Computed values

When Co₃PdNi₄ [C2/m, monoclinic] (at p = 2.5 GPa) is calculated with PBEsol, the first-shell Co bond distance (max.) is 2.616 Å and the dilatation ΔV/V is -1.072 %.
When Mn₂Ga₅ [P4/mbm, tetragonal] ((001) in-plane biaxial strain of -4.5%, no out-of-plane cell relaxation) is calculated with HSE06, the calculated band gap is 0.00 eV.